LDA on r²SCAN+rVV10 geometries run on shorted metal-ferroelectric-metal structure of Pca2_1 Hf0.5Zr0.5O2(111) with Ru(0001) as top and bottom electrodes, 6 cation planes thick, ordered alloy, hcp Ru strained to fit the film, abrupt single-domain model, polarization counted from cubic fluorite, polarized from bottom to top, with one added H atom in the bottom electrode, one per 45 Å², neutral cell (remark: not checked against measurements) finished: formation energy of the added H (relative to H2 at 0 K, uncorrected) = -0.16 eV